Task: estimate the r2SCAN+rVV10 result for the (310) facet of monoclinic Li6Sn4S5 (C2/m, monoclinic).
Answer: surface energy γ 0.49 J/m2

Q: What does r2SCAN+rVV10 give for tetragonal BeGeP2 (I-42d, tetragonal) (temperature: 300, grain: 20)?
A: The κL along the highest-κ direction at room temperature (r2SCAN, BTE) is 69.09 W/m·K, the average LTC at room temperature excluding isotope scattering, from r2SCAN Boltzmann transport calculations is 80.18 W/m·K, the four-phonon contribution to the total scattering rate of heat-carrying phonons at room temperature (BTE, r2SCAN) is 5.4 %, the phonon mean free path at 50% cumulative lattice thermal conductivity at room temperature (BTE, r2SCAN) is 517.6 nm, the phononic thermal conductivity κph parallel to the crystallographic a axis at room temperature from the BTE at the r2SCAN level is 65.87 W/m·K and the κ_lat,b (300 K, BTE, r2SCAN) is 65.87 W/m·K.

Task: estimate the r2SCAN+rVV10 result for Y2Mg2Ru (I4/mmm).
Answer: volume 23.6 Å^3/atom

Q: What does HSE06 give for rhombohedral Na6Ni3Si34 (R-3m, rhombohedral)?
A: The volume is 18.4 Å^3/atom.